Task: estimate the HSE06 hybrid DFT result for Cd3TeSe2 [P3m1].
Answer: calculated band gap 0.97 eV

Task: estimate the r2SCAN meta-GGA result for Cu5LiP2S8 [Pm].
Answer: calculated band gap 1.45 eV

Q: What does revTPSS give for HgZr5N4 [R-3m]?
A: The calculated band gap is 0.00 eV.

Task: estimate the HSE06 hybrid DFT result for MgCu5Ba6Li5Ge4Si2S24 [P1].
Answer: calculated band gap 2.76 eV

Q: What does BEEF-vdW give for NaGdOs3Si3 [P4/nmm]?
A: The calculated band gap is 0.00 eV.

Task: estimate the r2SCAN meta-GGA result for SnTiO4 [Pbcn].
Answer: calculated band gap 3.02 eV

Q: What does r2SCAN meta-GGA give for MoTiHf3ScN6 [C2]?
A: The calculated band gap is 0.00 eV.

Q: What does r2SCAN meta-GGA give for cuspidine-type Ga2Pr4O9 (remark: 4f levels left out)?
A: The calculated band gap is 4.12 eV.

Q: What does r2SCAN meta-GGA give for Ba3O8 [I4/mmm]?
A: The calculated band gap is 0.90 eV.

Q: What does r2SCAN meta-GGA give for SnAu2SrS4 [C2221]?
A: The calculated band gap is 0.94 eV.

Task: estimate the HSE06 hybrid DFT result for HfGe2O6 [C2/c].
Answer: calculated band gap 5.99 eV

Q: What does G0W0 with spin-orbit coupling give for SeO2 [Pna21]?
A: The calculated band gap is 4.90 eV.

Task: estimate the r2SCAN+rVV10 result for Mg17Rb2Te18 [P-4m2].
Answer: calculated band gap 2.34 eV

Task: estimate the an optimally tuned hybrid with spin-orbit coupling result for Ba5As3O12F [P63/m].
Answer: calculated band gap 7.60 eV

Task: estimate the HSE06 hybrid DFT result for Mg2Si5C5O4 [P3m1].
Answer: calculated band gap 2.36 eV

Task: estimate the r2SCAN+rVV10 result for Ga2YLi3O6 [P-31m].
Answer: calculated band gap 3.92 eV

Q: What does r2SCAN meta-GGA give for NiPSe [P213]?
A: The calculated band gap is 0.00 eV.

Q: What does HSE06 with spin-orbit coupling give for SnCaCs2Br6 [P21/c]?
A: The calculated band gap is 1.86 eV.

Q: What does HSE06 hybrid DFT give for W7OsO24 [P1]?
A: The calculated band gap is 1.18 eV.

Task: estimate the r2SCAN meta-GGA result for orthorhombic AlHoO3 (remark: 4f levels left out).
Answer: calculated band gap 6.56 eV

Task: estimate the r2SCAN meta-GGA result for BaSrOI2 [C2/m].
Answer: calculated band gap 3.78 eV

Q: What does r2SCAN+U give for Mo3V2O12 [C2/c]?
A: The calculated band gap is 1.19 eV.

Q: What does DD-r2SCANH with spin-orbit coupling give for Al4Zn4Cd3Se12 [P1]?
A: The calculated band gap is 3.30 eV.

Q: What does HSE06 hybrid DFT give for Sc2S3 [C2/m]?
A: The calculated band gap is 2.13 eV.
When Sc2S3 (Fddd) is measured, the band gap is 2.78 eV.